DFT results

tetragonal Ca2IrZnC (P4/mmm) by PET-OMat-S (machine-learned potential) → formation energy -0.3 eV per atom
cubic HfPdNiGa (F-43m), with the lattice vectors of TiPdNiGa by DFT (PBEsol) → elastic constant C44 39.11 GPa, largest on-site spin moment 0.000 Bohr magnetons, ν (Hill average) 0.448, longitudinal acoustic velocity (polycrystalline average) 4.812 km/s, shear sound speed (polycrystalline) 1.476 km/s, Debye temperature (elastic) 210.0 K
tetragonal Au4Sn (I4/m) by PET-OMAD-S (machine-learned potential) → V/N 18 Å^3/atom
tetragonal Mn7Pd9 (I4/mmm), under 3 GPa by DFT (PBEsol) (remark: not the ground state) → electronic density of states near the Fermi level (within about 0.4 eV) 0.501 states/eV per atom, spin polarization ratio near the Fermi energy -18.29 %, largest on-site spin moment 3.868 Bohr magnetons
Ti3C2As (P63/mmc), -1% biaxial strain in the (10-10) plane by PET-OMAD-S (machine-learned potential) → ΔE vs. the undeformed cell 2.550 meV/atom, direction-averaged in-plane stress σip (positive for tension) -3.500 GPa
Ca2Ge4Se3S3 (P2/m) by DFT-LDA → V/N 21 Å^3/atom
monoclinic Na2MnSnO4 (P2/m), (001)-layered antiferromagnetic order by DFT (PBEsol) → V/N 12 Å^3/atom
tetragonal MnPtNi2 (P4/mmm), with the lattice vectors of MnPtPd2 by DFT-LDA → net magnetization 1.3 μB/atom